DFT results

Q: What does HSE give for Hf_Zn in rock-salt zinc(II) oxide (site fraction 1/27)?
A: The calculated widest gap near the Fermi level is 2.280 eV and the calculated gap between filled and empty levels is 0.000 eV.
Experimentally, undoped ZnO (wurtzite, P63mc) has a band gap of 3.2 eV.

Task: estimate the HSE result for Mg2Cd3S3Se2 (Imm2, No. 44).
Answer: calculated widest gap near the Fermi level 2.337 eV and calculated gap between filled and empty levels 2.337 eV

Q: What does r²SCAN give for P_As in skutterudite iridium triarsenide (site fraction 1/24)?
A: The calculated widest gap near the Fermi level is 0.419 eV and the calculated gap between filled and empty levels is 0.419 eV.

Q: What does BLYP give for CaTi2O4-type magnesium aluminum oxide?
A: The calculated widest gap near the Fermi level is 5.515 eV and the calculated gap between filled and empty levels is 5.515 eV.

Task: estimate the HISS result for Ca_Li (site 1 of 3) in Li3NpO4 (Fmmm, No. 69) (site fraction 1/12).
Answer: calculated widest gap near the Fermi level 1.559 eV, calculated gap between filled and empty levels 1.559 eV, net spin moment of the cell 9 μB and largest spin moment on one atom 2.345 μB

Task: estimate the HSE03 result for Sb_P in SrAgP (P63/mmc, No. 194) (site fraction 1/8).
Answer: calculated widest gap near the Fermi level 0.638 eV and calculated gap between filled and empty levels 0.638 eV

Q: What does GGA-PBEsol give for Cr_Si (site 2 of 2) in yttrium pyrosilicate (P21/m, No. 11) (site fraction 1/8) (remark: doubtful)?
A: The calculated widest gap near the Fermi level is 2.116 eV.

Q: What does HSE give for Cl_Br in Ba2H3Br (P-3m1, No. 164) (site fraction 1/9)?
A: The calculated widest gap near the Fermi level is 3.140 eV and the calculated gap between filled and empty levels is 3.140 eV.

Task: estimate the MS0 result for palmierite-type strontium orthovanadate.
Answer: calculated widest gap near the Fermi level 4.200 eV and calculated gap between filled and empty levels 4.200 eV
In experiments on it, the optical gap is 3.85 eV (rhombohedral, fundamental absorption boundary, optical absorption).

Q: What does r²SCAN give for V_Se× (next to 3 Cd and 1 Mg) in MgCd6ZnSe8 (I-4m2, No. 119) (32-atom host supercell)?
A: The calculated widest gap near the Fermi level is 1.602 eV and the calculated gap between filled and empty levels is 1.602 eV.

Q: What does mTASK give for Sb_Po in Pb2Bi2S3Po2 (P-3m1, No. 164) (site fraction 1/8)?
A: The calculated widest gap near the Fermi level is 0.998 eV and the calculated gap between filled and empty levels is 0.000 eV.

Task: estimate the DFT-LDA result for Cd4Zn4SSe7 (Pm, No. 6).
Answer: calculated widest gap near the Fermi level 0.539 eV and calculated gap between filled and empty levels 0.539 eV

Task: estimate the DFT-LDA result for Ag_Ge in chalcopyrite magnesium germanium phosphide (Ag doping level: 25%).
Answer: calculated widest gap near the Fermi level 0.575 eV and calculated gap between filled and empty levels 0.000 eV
In experiments on undoped MgGeP2 (sphalerite, F-43m), the band gap is 2.0 eV.

Q: What does HSE give for CaPb2Te3 (P-3m1)?
A: The calculated widest gap near the Fermi level is 1.637 eV and the calculated gap between filled and empty levels is 1.637 eV.

Q: What does HSE give for Au_Nb in Ba3SrNb2O9 (P-3m1, No. 164) (site fraction 1/4)?
A: The calculated widest gap near the Fermi level is 3.594 eV and the calculated gap between filled and empty levels is 3.594 eV.

Task: estimate the r²SCAN result for Sn_Ga in GaAl3P2As2 (Cmm2, No. 35) (site fraction 1/4).
Answer: calculated widest gap near the Fermi level 1.463 eV and calculated gap between filled and empty levels 0.000 eV